First-principles data

DFT-PBE predicts that InAlGa2O6 [R3] (uniaxial strain ε = +1% along [1-100]) has a lattice parameter a of 5.163 angstrom, a unit-cell edge length c of 13.79 angstrom, a density of 5.940 g/cc, an average nearest-neighbor distance ⟨d_NN⟩ of 1.956 angstrom, a minimum distance from In to its nearest neighbors of 2.107 angstrom and a maximum distance from In to its first-shell neighbors of 2.303 angstrom.
DFT-PBE predicts that Cd2SSe [Cm] (-1% biaxial strain in the (100) plane) has a lattice parameter a of 15.95 angstrom, a b-axis lattice constant of 4.237 angstrom, a unit-cell edge length c of 10.09 angstrom, a density of 5.080 g/cc, an average nearest-neighbor distance ⟨d_NN⟩ of 2.586 angstrom and a minimum distance from Se to its nearest neighbors of 2.641 angstrom.
DFT-PBEsol gives WMoSi2C4 [P3m1] (-1% biaxial strain in the (0001) plane) a lattice parameter a of 3.060 angstrom, a unit-cell edge length c of 11.09 angstrom, a density of 7.092 g/cc, an average nearest-neighbor distance ⟨d_NN⟩ of 1.911 angstrom, a minimum distance from W to its nearest neighbors of 2.005 angstrom and a maximum distance from W to its first-shell neighbors of 2.097 angstrom.
DFT-PBE gives MnCoPtPd [Pmm2] (uniaxial strain ε = -0.5% along [100]) a lattice parameter a of 2.737 angstrom, a b-axis lattice constant of 3.711 angstrom, a unit-cell edge length c of 5.483 angstrom, a density of 12.39 g/cc, an average nearest-neighbor distance ⟨d_NN⟩ of 2.670 angstrom and a minimum distance from Mn to its nearest neighbors of 2.691 angstrom.
In the lab, BaSnO3 (Pm-3m) at ambient pressure shows a density of 7.24 g/cm³. In the lab, BaSnO3 (cubic perovskite, Pm-3m) at ambient pressure shows a = 4.119 Å. DFT-PBE predicts that cubic barium stannate [Pm-3m] (6 GPa) has a lattice parameter a of 4.126 angstrom, a density of 7.186 g/cc, an average nearest-neighbor distance ⟨d_NN⟩ of 2.234 angstrom and an average Sn-site bond length (6 nearest neighbors) of 2.063 angstrom.
DFT-PBE predicts that Hf5NbN6 [C2/m] (biaxial ε_∥ = -1.5%, (001) plane) has a lattice parameter a of 13.72 angstrom, a b-axis lattice constant of 3.147 angstrom, a unit-cell edge length c of 6.451 angstrom, a density of 13.06 g/cc, an average nearest-neighbor distance ⟨d_NN⟩ of 2.215 angstrom and a minimum distance from Nb to its nearest neighbors of 2.285 angstrom.
rev-vdW-DF2 gives GaB5N3P3 [P-6m2] (1 GPa) a lattice parameter a of 3.028 angstrom, a unit-cell edge length c of 19.35 angstrom, a density of 2.795 g/cc, an average nearest-neighbor distance ⟨d_NN⟩ of 1.750 angstrom, a minimum distance from Ga to its nearest neighbors of 1.748 angstrom and a maximum distance from Ga to its first-shell neighbors of 1.748 angstrom.
DFT-PBE predicts that K2TaNbO6 [P4mm] (+0.8% biaxial strain in the (001) plane) has a lattice parameter a of 4.044 angstrom, a unit-cell edge length c of 8.147 angstrom, a density of 5.585 g/cc, an average nearest-neighbor distance ⟨d_NN⟩ of 2.132 angstrom, a minimum distance from O to its nearest neighbors of 1.890 angstrom and a maximum distance from O to its first-shell neighbors of 2.026 angstrom.
DFT-PBEsol gives ordered Cd0.2Zn0.8S [R3m] (biaxial ε_∥ = +1.2%, (0001) plane) a lattice parameter a of 3.889 angstrom, a unit-cell edge length c of 47.17 angstrom, a density of 4.308 g/cc, an average nearest-neighbor distance ⟨d_NN⟩ of 2.340 angstrom, a minimum distance from Cd to its nearest neighbors of 2.474 angstrom and a maximum distance from Cd to its first-shell neighbors of 2.513 angstrom.
DFT-PBEsol gives CsLaCl4 [R-3m] (6 GPa) a lattice parameter a of 4.812 angstrom, a unit-cell edge length c of 24.79 angstrom, a density of 4.144 g/cc, an average nearest-neighbor distance ⟨d_NN⟩ of 2.819 angstrom, a minimum distance from Cs to its nearest neighbors of 3.139 angstrom and a maximum distance from Cs to its first-shell neighbors of 3.376 angstrom.
DFT-PBEsol predicts that Zr2TaCo2Si3 [Cmc2_1] (biaxial ε_∥ = +1.6%, (001) plane) has a lattice parameter a of 3.793 angstrom, a b-axis lattice constant of 10.03 angstrom, a unit-cell edge length c of 12.51 angstrom, a density of 7.892 g/cc, an average nearest-neighbor distance ⟨d_NN⟩ of 2.425 angstrom and a minimum distance from Zr to its nearest neighbors of 2.615 angstrom.
DFT-PBEsol predicts that Ta3VO10 [Amm2] has a lattice parameter a of 7.010 angstrom, a b-axis lattice constant of 7.033 angstrom, a unit-cell edge length c of 9.287 angstrom, a density of 5.467 g/cc and a maximum distance from O to its first-shell neighbors of 1.987 angstrom.
DFT-PBE gives PbLa2TiO6 [R-3] (3 GPa) a lattice parameter a of 6.084 angstrom, a unit-cell edge length c of 13.96 angstrom, a density of 7.000 g/cc, an average nearest-neighbor distance ⟨d_NN⟩ of 2.108 angstrom, a minimum distance from La to its nearest neighbors of 2.354 angstrom and a maximum distance from La to its first-shell neighbors of 2.591 angstrom.
DFT-r2SCAN gives ordered Hf0.5Ti0.5B2 [P6/mmm] (uniaxial strain ε = +1.2% along [0001]) a lattice parameter a of 3.077 angstrom, a unit-cell edge length c of 6.789 angstrom, a density of 8.041 g/cc, an average nearest-neighbor distance ⟨d_NN⟩ of 2.004 angstrom, a minimum distance from B to its nearest neighbors of 1.777 angstrom and a maximum distance from B to its first-shell neighbors of 1.777 angstrom.
Experiment gives MoN (hexagonal) a density of 9.18 g/cm³ (theoretical (full) density). PBE+D3(BJ) predicts that molybdenum mononitride [I4/mmm] has a lattice parameter a of 2.841 angstrom, a unit-cell edge length c of 11.35 angstrom, a density of 7.972 g/cc and an average nearest-neighbor distance ⟨d_NN⟩ of 2.075 angstrom.
DFT-PBEsol gives TiVO4 [Cmmm] (uniaxial strain ε = +0.5% along [001]) a lattice parameter a of 6.430 angstrom, a b-axis lattice constant of 6.491 angstrom, a unit-cell edge length c of 2.889 angstrom, a density of 4.484 g/cc, an average nearest-neighbor distance ⟨d_NN⟩ of 1.922 angstrom and a minimum distance from V to its nearest neighbors of 1.913 angstrom.